{"formula": "Cl-covered Si(110)", "case": "reaction PH3(g) + Cl* → PH2* + HCl(g) (exchange with a surface group; the two bonds swap partners) at a surface Si atom, 1.25 nm² cell", "xc": "r2SCAN+rVV10", "remark": "includes the strain of a crowded layer", "P-Si distance at the transition state (a bond that the reaction forms) [Å]": 2.31, "H-Cl distance at the transition state (a bond that the reaction forms) [Å]": 1.43, "P-H distance at the transition state (a bond that the reaction breaks) [Å]": 1.71, "Si-Cl distance at the transition state (a bond that the reaction breaks) [Å]": 3.40, "lower bound on the transition state's imaginary frequency [cm-1]": 190}